DFT results

HSE06 hybrid DFT gives the point defect In_Cd in BaPt2Cd4 (P42/mnm) (1 out of 16) a density of states within about 0.4 eV of the Fermi energy of 0.290 states/eV per atom.

BEEF-vdW gives the neutral point defect Sn_Rh (site 3 of 3) in Rh4Sn5 (Fmmm) (36-atom supercell) a density of states within about 0.4 eV of the Fermi energy of 0.397 states/eV per atom.

r2SCAN meta-GGA gives MgLaCu2Al (I-4m2) a density of states within about 0.4 eV of the Fermi energy of 0.717 states/eV per atom.

DFT (PBEsol) predicts that the point defect Ti_V (15-fold site) in D88 pentavanadium trisilicide (1 out of 20) has a density of states within about 0.4 eV of the Fermi energy of 0.822 states/eV per atom and a highest spin magnetic moment among all atomic sites of 0.000 Bohr magnetons.

HSE12 predicts that Ag2ZnAsS4 (I-4) (remark: doubtful: the cell's symmetry or starting geometry may have kept it from a lower structure) has a density of states within about 0.4 eV of the Fermi energy of 0.281 states/eV per atom.

r2SCAN+SOC gives La2PtPd5 (Pbam) a density of states within about 0.4 eV of the Fermi energy of 0.309 states/eV per atom.

BEEF-vdW gives ZrVCuAgGa4 (Pmm2) (remark: doubtful: a missing or small moment may come from starting with too little spin, or none) a density of states within about 0.4 eV of the Fermi energy of 0.655 states/eV per atom.

r2SCAN+SOC gives the neutral point defect Ta_Ti in Ti2Ta5Nb (I4/mmm) (32-atom supercell) a density of states within about 0.4 eV of the Fermi energy of 1.416 states/eV per atom.

DFT (PBEsol) predicts that BaNiRuGe2 (I-4m2) has a density of states within about 0.4 eV of the Fermi energy of 0.400 states/eV per atom.

DFT (PBEsol) predicts that Hf4Zn5GaAl6 (Cm) (closely spaced dopants) (remark: doubtful: the average over energy may be far from the value at the Fermi level itself, and can even change the other way) has a density of states within about 0.4 eV of the Fermi energy of 0.274 states/eV per atom.

DFT (PBEsol) gives the point defect Al_Pt in RhPtSi (F-43m) (1 out of 8) a density of states within about 0.4 eV of the Fermi energy of 0.254 states/eV per atom.

r2SCAN meta-GGA predicts that the neutral point defect v_C in NbV2C2 (R-3m) (35-atom supercell) has a density of states within about 0.4 eV of the Fermi energy of 0.480 states/eV per atom.

r2SCAN+D3(BJ) predicts that the point defect Cl_Te in 1T-titanium ditelluride (P-3m1) (1 out of 18) has a density of states within about 0.4 eV of the Fermi energy of 0.495 states/eV per atom.

DFT (PBEsol) predicts that a neutral Sb vacancy in Zr4AlC2Sb (P-6m2) (32-atom cell) has a density of states within about 0.4 eV of the Fermi energy of 0.467 states/eV per atom.

r2SCAN+SOC gives the neutral point defect V_O in Y3O (P6322) (24-atom supercell) a density of states within about 0.4 eV of the Fermi energy of 1.134 states/eV per atom.

DFT-LDA predicts that a neutral Pt vacancy (site 4 of 4) in YPt9Ga2 (P4/mmm) (24-atom cell) has a density of states within about 0.4 eV of the Fermi energy of 0.587 states/eV per atom.